formula	symmetry	case	theory	ionization potential [eV]
trigonal MgCa2SrSi2O8	P-3, no. 147	(11-20) facet	r2SCAN	6.3
P2O3F4	Pcca	(010) surface	r2SCAN+rVV10	8.2
orthorhombic AlBeNa3Si2O8	P21212, no. 18	(011) facet	r2SCAN	5.7
monoclinic Y5KS8	C2/m, no. 12	(20-1) facet	r2SCAN	5.1
Ca4Al6O12S	I-43m	(110) surface	r2SCAN	4.8
Mg3(BO3)2	Pnnm	(011) surface	r2SCAN	6.6
cubic BaKP	F-43m, no. 216	(110) facet	r2SCAN	2.5
P4O7Se	P-1	(01-1) surface	r2SCAN+rVV10	6.6
orthorhombic CoTeO3	Pnma, no. 62	(001) facet	r2SCAN	5.1
monoclinic Bi3SbS6	P21/m, no. 11	(10-2) facet	r2SCAN+rVV10	5.5
MgCdSe2	P-4m2	(112) surface	r2SCAN+rVV10	6.3
tetragonal BaO2	I4/mmm	(001) surface	r2SCAN	4.6
trigonal CrBiTeO6	P-31c, no. 163	(0001) facet	r2SCAN	4.5
orthorhombic SbAsS3	Pnma, no. 62	(001) facet	r2SCAN+rVV10	5.7
ilmenite-type ZnSnO3	R-3	(0001) surface	r2SCAN	7.1
monoclinic Rb2ThAs2O8	P21/c, no. 14	(110) facet	r2SCAN+rVV10	5.7
monoclinic C12TeF10	P21, no. 4	(10-1) facet	r2SCAN+D4	5.8
SiNF	Pmn21	(010) surface	r2SCAN+rVV10	8.5
Gd3CuO6	P-1	(1-10) surface	r2SCAN	5.9
monoclinic BaLiBO3	P21/c, no. 14	(10-1) facet	r2SCAN	4.5
tetragonal TaCuAg2Te4	P-42m, no. 111	(100) facet	r2SCAN+rVV10	4.5
orthorhombic GaAsSe3	Cmc21, no. 36	(010) facet	r2SCAN+rVV10	5.4
trigonal AlLiRb2H6	P-3m1, no. 164	(10-10) facet	r2SCAN	3.4
Cd2Ge2AsP3	C2	(30-1) surface	r2SCAN	5.3
CuMnVO4	Cmcm	(010) surface	r2SCAN+U	6.3
cubic Li6O5AsBr	F-43m, no. 216	(110) facet	r2SCAN	6.3
orthorhombic MgSO4	Pnma, no. 62	(021) facet	r2SCAN+rVV10	8.0
Li2CaI4	Cmmm	(110) surface	r2SCAN+rVV10	6.0
cubic AuSr2Sb	Fm-3m, no. 225	(111) facet	r2SCAN+rVV10	3.0
orthorhombic ZrHf2N4	Pnma, no. 62	(001) facet	r2SCAN+rVV10	5.4
monoclinic Lu6Ge4O17	P2/c, no. 13	(10-2) facet	r2SCAN	6.7
monoclinic K2S2O7	C2/c, no. 15	(100) facet	r2SCAN	6.9